Simulation summary

Within DD-r2SCANH with spin-orbit coupling, Ba2BiTaO6 (R-3, rhombohedral) is found to have a DD-r²SCANH direct–fundamental gap difference E_g,dir − E_g of 0.03 eV. AgZn2GaTe4 (I-4, tetragonal) was studied in DD-r2SCANH with spin-orbit coupling, where its DD-r²SCANH direct–fundamental gap difference E_g,dir − E_g equals 0.00 eV. Cs2AgSbBr6 double perovskite was studied in DD-r2SCANH with spin-orbit coupling, where its DD-r²SCANH direct–fundamental gap difference E_g,dir − E_g equals 1.20 eV. GaRhO3 (C2/m) was studied in DD-r2SCANH with spin-orbit coupling, where its DD-r²SCANH direct–fundamental gap difference E_g,dir − E_g equals 0.04 eV. Within DD-r2SCANH with spin-orbit coupling, SrAl2Te4 (I422, tetragonal) is found to have a DD-r²SCANH direct–fundamental gap difference E_g,dir − E_g of 0.35 eV. Within DD-r2SCANH with spin-orbit coupling, ordered Ga0.2Al0.8As (Imm2, orthorhombic) is found to have a DD-r²SCANH direct–fundamental gap difference E_g,dir − E_g of 0.13 eV. Within DD-r2SCANH with spin-orbit coupling, Cs2AgSnCl5 (Ima2, orthorhombic) is found to have a DD-r²SCANH direct–fundamental gap difference E_g,dir − E_g of 0.10 eV. Sr2MgO2F2 (I4/mmm) was studied in DD-r2SCANH with spin-orbit coupling, where its DD-r²SCANH direct–fundamental gap difference E_g,dir − E_g equals 0.13 eV. Tl2BaSe2 (P-3m1, trigonal) was studied in DD-r2SCANH with spin-orbit coupling, where its DD-r²SCANH direct–fundamental gap difference E_g,dir − E_g equals 0.03 eV. beta-BiAsO4 was studied in DD-r2SCANH with spin-orbit coupling, where its DD-r²SCANH direct–fundamental gap difference E_g,dir − E_g equals 0.15 eV. Within DD-r2SCANH with spin-orbit coupling, ZnGa3TiN5 (C2221) is found to have a DD-r²SCANH direct–fundamental gap difference E_g,dir − E_g of 0.08 eV. Within DD-r2SCANH with spin-orbit coupling, LaPS4 (Pnnm, orthorhombic) is found to have a DD-r²SCANH direct–fundamental gap difference E_g,dir − E_g of 0.01 eV.